DFT results

[Ti(C6H7O7)(OH)(H2O)3]²⁺ dissolved in water, octahedral, singlet, ligand bound by 1 alcohol O and 1 carboxyl O, protonated at carboxyl O ×3; ligand, in any protonation state: citrate
functional: B3LYP-D4/C-PCM with 12 explicit outer waters
mean bond length from Ti to the ligand's alcohol O: 1.824 Å
average Ti–O(carboxyl) bond length: 2.128 angstrom
average titanium–hydroxide bond distance: 1.753 angstrom
average Ti–OH₂ bond length: 2.064 angstrom
number of solute–H···OH₂ hydrogen bonds to the outer waters: 9
number of solute–outer water hydrogen bonds with the solute as acceptor: 1